## gaseous Zr(OMe)4(NCMe)⁻, doublet, rearranged, anion of: (acetonitrile)tetramethoxozirconium
ωB97X-D3(BJ) results
minimum Zr-O distance: 2.004 Å
Zr–N distance: 2.324 Å